{"compound": "C6H16ClIN2Zn", "space_group": "#15", "method": "LDA+U", "calculated Eg^dir [eV]": 4.549}
{"compound": "HfTi2GeO8", "space_group": "Cmmm", "method": "MS2", "calculated Eg^dir [eV]": 2.180}
{"compound": "Ba2PbBi2 intermetallic", "space_group": "#72", "method": "EV93", "remark": "doubtful: the gap is so narrow that the bands may be crossed or inverted", "calculated Eg^dir [eV]": 0.193}
{"compound": "C16H11ClO", "space_group": "P1", "system": "+2.25% uniaxial strain along [010]", "method": "HSE06+D3(BJ)", "calculated Eg^dir [eV]": 3.097, "hole effective mass (harmonic mean over directions) [mₑ]": 3.042}
{"compound": "PdGeS", "space_group": "#29", "system": "+1.5% biaxial strain in the (010) plane", "method": "HSE06 hybrid DFT", "calculated Eg^dir [eV]": 0.817, "median photon energy hν for optical transitions [eV]": 2.870, "strain energy per atom [meV per atom]": 6.163, "average in-plane normal stress (+ tensile, − compressive) [GPa]": 3.837}
{"compound": "UCsO3Br", "space_group": "#11", "method": "r²SCAN+D4", "calculated Eg^dir [eV]": 2.128}
{"compound": "SnBa2Se2S2", "space_group": "#11", "method": "GW (G₀W₀@HSE06)", "calculated Eg^dir [eV]": 3.455}
{"compound": "ordered YAgSe0.75S0.25Te", "space_group": "#6", "method": "DD-PBE0", "calculated Eg^dir [eV]": 2.272}
{"compound": "SrCa2MoN4 (strontium calcium molybdenum nitride)", "space_group": "#31", "method": "DFT-LDA", "calculated Eg^dir [eV]": 2.594}
{"compound": "AuCs4I2Cl", "space_group": "#2", "method": "DD-r²SCANH", "calculated Eg^dir [eV]": 5.167}
{"compound": "Ga4AlNP4", "space_group": "#160", "system": "on the lattice of AlGa4NAs4", "method": "HISS+SOC", "calculated Eg^dir [eV]": 1.034}
{"compound": "Pt3Zr2SSe9", "space_group": "#8", "method": "HSE06+D3", "calculated Eg^dir [eV]": 1.252}
{"compound": "ordered CuInS1.5Te0.5", "space_group": "#5", "system": "at 1 GPa", "method": "r2SCAN meta-GGA", "calculated Eg^dir [eV]": 0.396}
{"compound": "Na2CdCl4", "space_group": "C2/m", "method": "HSE06 hybrid DFT", "calculated Eg^dir [eV]": 5.208}
{"compound": "HgGaCl4 (mercury gallium chloride)", "space_group": "#2", "method": "HSE06+D3", "calculated Eg^dir [eV]": 4.128}
{"compound": "alpha-B", "space_group": "#166", "system": "+1.6% uniaxial strain along [11-20]", "method": "HSE03", "calculated Eg^dir [eV]": 2.377, "hole effective mass (harmonic mean over directions) [mₑ]": 0.278, "measured": "B (amorphous): smallest direct gap = 1.38 eV (film, from spectral dependence of imaginary permittivity, optical constants); unstrained B (β-rhombohedral, R-3m): hole mass = 1.8 m_e"}